DFT results

With r2SCAN meta-GGA, we obtain for the neutral Pt_{Ge} defect (site 1 of 4) in Ni4Pt4Ge5Si3 (space group Cm) (calculated in a cell of 32 atoms) a density of states within about 0.4 eV of the Fermi level of 0.322 states/eV per atom.
Calculations on the neutral V_{Y} defect (next to 4 Bi and 2 Sb) in Y4SbBi3 (space group P2/c) (calculated in a cell of 32 atoms) with DFT-LDA yield a density of states within about 0.4 eV of the Fermi level of 0.340 states/eV per atom.
Calculations on the neutral V_{Ru} defect in RuMgAs (space group P4/nmm) (calculated in a cell of 24 atoms) with HSE06 hybrid DFT yield a density of states within about 0.4 eV of the Fermi level of 0.367 states/eV per atom.
With r2SCAN meta-GGA, we obtain for the neutral Fe_{Sn} defect in Sn2Al3FeY3 (space group P-62m) (calculated in a cell of 27 atoms) a density of states within about 0.4 eV of the Fermi level of 0.499 states/eV per atom, a spin polarisation near the Fermi level of -16.75 %, a net spin moment of the cell of 7.012 μB and a largest spin moment on one atom of 2.558 μB.
Calculations on the Ti_{Sc} defect in Au4Sc2MgSr (space group R-3m) (site fraction 1/8) with DFT (PBEsol) yield a density of states within about 0.4 eV of the Fermi level of 0.633 states/eV per atom.
With HISS, we obtain for Nb3In (space group Pm-3n) a density of states within about 0.4 eV of the Fermi level of 1.028 states/eV per atom.
With HSE06 hybrid DFT, we obtain for the neutral C_{i} defect in Cu5Ru (space group C2/m) (calculated in a cell of 30 atoms) a density of states within about 0.4 eV of the Fermi level of 0.290 states/eV per atom.
Calculations on Al4ScY3 (space group Im-3m) with HSE06 hybrid DFT yield a density of states within about 0.4 eV of the Fermi level of 0.305 states/eV per atom and an energy of mixing from YAl and ScAl in the Pm-3m structure of 25.21 meV/atom.
Calculations on the Sc_{Zr} defect (site 2 of 3) in Zr2S3 (space group R-3) (site fraction 1/16) with r2SCAN meta-GGA yield a density of states within about 0.4 eV of the Fermi level of 0.405 states/eV per atom.
With rMGGAC, we obtain for CsCl-type PbLi a density of states within about 0.4 eV of the Fermi level of 0.325 states/eV per atom.
With r2SCAN+SOC, we obtain for Pt2Si3 (space group P63/mmc) a density of states within about 0.4 eV of the Fermi level of 0.247 states/eV per atom.
With r2SCAN meta-GGA, we obtain for Ni3PdZr3P4 (space group Pm) a density of states within about 0.4 eV of the Fermi level of 0.321 states/eV per atom.